DFT results

With DFT-PBEsol, we obtain for a neutral N vacancy (site 3 of 3) in Ga2Al2N3P [R3m] (32-atom cell) a mean outward relaxation of the nearest neighbours around the defect of -0.139 angstrom and a maximum host-atom displacement of 0.779 angstrom.